Simulation summary

r2SCAN predicts that SrZnPdF6 (P312) has a quadrupole coupling size (Zn) of 1.73 MHz, a highest NQR line (Zn) of 0.519 MHz, a field gradient Vzz (F) of -6.78 ×10²¹ V/m² and a field gradient's asymmetry (F) of 0.52.
r2SCAN gives Ca$_3$MgGa (No. 63) a quadrupole coupling size (Ga) of 3.40 MHz and a highest NQR line (Ga) of 1.70 MHz.
r2SCAN+U predicts that Cu$_2$ScCrO$_4$ (No. 164) has a quadrupole coupling size (Sc) of 13.2 MHz, a highest NQR line (Sc) of 2.83 MHz, a field gradient Vzz (Cr) of 2.36 ×10²¹ V/m², a field gradient's asymmetry (Cr) of 0.00, a quadrupole coupling size (Cr) of 8.58 MHz and a highest NQR line (Cr) of 4.29 MHz.
r2SCAN predicts that NaCuCdF$_6$ (No. 163) has a quadrupole coupling size (Cu) of 2.18 MHz, a highest NQR line (Cu) of 1.09 MHz, a field gradient Vzz (Cd) of 7.56 ×10²¹ V/m², a field gradient's asymmetry (Cd) of 0.00, a field gradient Vzz (F) of 11.2 ×10²¹ V/m² and a field gradient's asymmetry (F) of 0.71.
r2SCAN gives MgGaSn4 (P21/c) a quadrupole coupling size (Ga) of 12.6 MHz and a highest NQR line (Ga) of 7.20 MHz.
r2SCAN gives PaNH$_2$ (No. 59) a quadrupole coupling size (H) of 0.033 MHz and a highest NQR line (H) of 0.030 MHz.
r2SCAN predicts that MgGaAlGe (R3m) has a quadrupole coupling size (Ga) of 16.4 MHz, a highest NQR line (Ga) of 8.18 MHz, a field gradient Vzz (Al) of 0.65 ×10²¹ V/m², a field gradient's asymmetry (Al) of 0.00, a quadrupole coupling size (Al) of 2.31 MHz and a highest NQR line (Al) of 0.692 MHz.
r2SCAN gives BaLaAu$_2$Zn$_2$ (No. 164) a quadrupole coupling size (La) of 5.73 MHz, a highest NQR line (La) of 1.23 MHz, a field gradient Vzz (Zn) of 8.97 ×10²¹ V/m², a field gradient's asymmetry (Zn) of 0.00, a quadrupole coupling size (Zn) of 26.5 MHz and a highest NQR line (Zn) of 7.94 MHz.
r2SCAN gives KCa2TcN4 (Pmn21) a quadrupole coupling size (Ca) of 3.61 MHz, a highest NQR line (Ca) of 0.767 MHz, a field gradient Vzz (Tc) of 4.49 ×10²¹ V/m², a field gradient's asymmetry (Tc) of 0.64, a quadrupole coupling size (Tc) of 14.0 MHz and a highest NQR line (Tc) of 2.25 MHz.
r2SCAN predicts that NbV$_8$Al$_2$ (No. 12) has a quadrupole coupling size (Al) of 4.72 MHz and a highest NQR line (Al) of 1.39 MHz.
r2SCAN gives Ca$_2$RuCu$_3$Ge$_4$ (No. 115) a quadrupole coupling size (Ru) of 50.6 MHz and a highest NQR line (Ru) of 15.2 MHz.
r2SCAN predicts that LaScMoO$_6$ (No. 149) has a quadrupole coupling size (Sc) of 5.77 MHz, a highest NQR line (Sc) of 1.24 MHz, a field gradient Vzz (Mo) of 0.52 ×10²¹ V/m², a field gradient's asymmetry (Mo) of 0.00, a quadrupole coupling size (Mo) of 0.275 MHz and a highest NQR line (Mo) of 0.082 MHz.
r2SCAN gives ScCuGa$_5$ (No. 123) a quadrupole coupling size (Cu) of 2.27 MHz and a highest NQR line (Cu) of 1.14 MHz.
r2SCAN+rVV10 gives Ca$_6$GaSb$_2$ (No. 189) a quadrupole coupling size (Sb) of 45.4 MHz and a highest NQR line (Sb) of 13.6 MHz.
r2SCAN gives Sc$_4$ZrAl (No. 65) a quadrupole coupling size (Al) of 2.34 MHz and a highest NQR line (Al) of 0.639 MHz.
r2SCAN gives Sc$_9$In$_2$Al (No. 123) a quadrupole coupling size (Al) of 0.909 MHz and a highest NQR line (Al) of 0.273 MHz.